formula; space group; case; theory; remark; equilibrium charge state over the whole gap [e]
InGaZnO4; P2/m; Al on Ga's site next to Hf on In's site, an ordered alloy; DFT-HSE06; shallow levels aren't counted; 1
rutile O2Sn; -; interstitial H; DFT-HSE06; shallow levels aren't counted; 1
rutile GeO2; -; complex formed by substitutional Al on the Ge site and substitutional F on the O site; DFT-HSE06; shallow levels aren't counted; 0
α-Ge; -; complex formed by substitutional Ga and substitutional Si; DFT-HSE06; shallow levels aren't counted; -1
CuAu-I ordered In0.5Ga0.5As; -; complex formed by substitutional S on the As site and substitutional Si on the In site, long-range-ordered alloy; DFT-HSE06; shallow levels aren't counted; 2
zinc-blende AsGa; F-43m; complex formed by substitutional Si on the As site and interstitial H; DFT-HSE06; shallow levels aren't counted; 0
cubic AsB; F-43m; complex formed by substitutional C on the As site and substitutional Si on the As site; DFT-HSE06; shallow levels aren't counted; -2
zinc-blende GaP; F-43m; substitutional Zn on the Ga site; DFT-HSE06; shallow levels aren't counted; -1
β-Ga2O3; C2/m; complex formed by substitutional Sn on the Ga site and substitutional Zr on the Ga site; DFT-HSE06; shallow levels aren't counted; 2
hexagonal GaN; -; complex formed by substitutional Ge on the Ga site and substitutional Si on the Ga site; DFT-HSE06; shallow levels aren't counted; 2
beta-CSi; -; complex formed by substitutional B on the Si site and substitutional P on the Si site; DFT-HSE06; shallow levels aren't counted; 0
anatase (O2Ti); -; substitutional Nb on the Ti site; DFT-HSE06; shallow levels aren't counted; 1